First-principles data

Calculations on cubic NiWTi2 [Fm-3m] with PET-OMat-S (machine-learned potential) yield a v_L (polycrystal) of 5.219 km s⁻¹, a v_t (polycrystal) of 2.684 km s⁻¹ and a θ_D from elastic constants of 365.5 K.

Calculations on rhombohedral Hg3BeTeS3 [R3m] with PBEsol yield a v_L (polycrystal) of 3.406 km s⁻¹, a v_t (polycrystal) of 1.672 km s⁻¹ and a θ_D from elastic constants of 193.7 K.